Computed values

| Compound | System | Theory | Result |
|---|---|---|---|
| wurtzite aluminum nitride | C-on-N substitution (C$_{N}$), charge 0, spin 1/2, about Cs symmetry, nucleus: Al with 4 N at 1.89 to 1.92 Å, 4.79 Å from the atom with the most spin | hybrid DFT (HSE06) | e²qQ/h of ²⁷Al 3.01 MHz; nuclear quadrupole coupling asymmetry η 0.02; atomic spin population (Voronoi partitioning) 0.005 electrons; PAW-sphere s spin population of the atom 0.001 electrons; integrated p spin density inside the atomic PAW sphere 0.003 electrons; N$_{d}$↑ − N$_{d}$↓ in the atom's PAW sphere 0.001 electrons |
| sapphire (aluminum oxide) | Fe-on-Al substitution (Fe$_{Al}$), charge 0, spin 5/2, about C3 symmetry, nucleus: Al with 6 O at 1.85 to 1.97 Å, 2.82 Å from the atom with the most spin, mean of 3 alike | PBEsol on HSE06 geometries | e²qQ/h of ²⁷Al 1.82 MHz; atomic spin population (Voronoi partitioning) 0.001 electrons |